formula; symmetry; method; remark; energy relative to the composition-weighted average of SrZn₂GeSi and SrCd₂GeSi in their I4mm forms [meV per atom]
SrZnCdGeSi; C2; SOGGA; doubtful: the cell and its end members may not have kept one structure; 26.82